Computed values

1. H2S adsorbed on hydroxylated α-Al2O3(0001), with 15.3 bridging OH per nm², coverage 0.73 per nm², intact: rev-vdW-DF2//r2SCAN+rVV10 (remark: not checked against measurements) adsorption energy (negative if bound) -0.40 eV
2. hydroxylated anatase TiO2(001) (4.7 terminal OH per nm²) with adsorbed O2, molecular adsorption, coverage 0.78 nm⁻²: ωB97M-V//r2SCAN+rVV10 (remark: not checked against measurements; the real surface's reconstruction is left out) adsorption energy (negative if bound) -0.16 eV
3. SiCl3CH3* on Si-terminated HfSi(210) (cell axes b < c < a): rev-vdW-DF2 (remark: this method missed its lab check) adsorption energy (negative if bound) -0.71 eV, formation energy (against CH4(g), SiH4(g), HCl(g) and H2(g)) -3.09 eV
4. SiCl3I* on mixed Ru/Si-terminated RuSi(110) (CsCl structure): optB88-vdW//rev-vdW-DF2 (remark: the same calculation in rev-vdW-DF2 missed its lab check) adsorption energy (negative if bound) -0.79 eV, formation energy (against HCl(g), SiH4(g), HI(g) and H2(g)) -3.88 eV